Formula, Symmetry, Method, Remark, ΔHf [eV atom⁻¹]
scheelite-type RbO4I, -, HSE06, doubtful: two programs disagree under PBEsol, -0.71
Ca2Mg10Al3Ga, C2, BEEF-vdW, doubtful: it includes the strain energy of another functional's geometry, -0.07
monoclinic VTe2, -, r2SCAN+D3(BJ), -, -0.37
Zn4Pd5Ta, "P4/mmm, tetragonal", r2SCAN+SOC, doubtful: it includes the strain energy of another functional's geometry, -0.53
Ga2Al3N3As2, "C2, monoclinic", PET-OMat-S+D3(BJ) (machine-learned potential), -, -0.59
Sn3GeSe4S4, P1, SevenNet-l3i5+D3(BJ) (machine-learned potential), -, -0.33
Cu4YAs2, "P42/mnm, tetragonal", r2SCAN, -, -0.50
ordered ZnW0.5Mo0.5N2, "P-6m2, hexagonal", rev-vdW-DF2, doubtful: it includes the strain energy of another functional's geometry, -0.47
PtSn2S6, "C2/m, monoclinic", r2SCAN+D3(BJ), -, -0.57
ZnMg2K3As3O12, "C2, monoclinic", PBEsol, -, -1.85
ordered Hf0.25Ti0.75WAs2, "Cm, monoclinic", r2SCAN, -, -0.52
Y5RhAu4, P4/mmm, r2SCAN, -, -0.92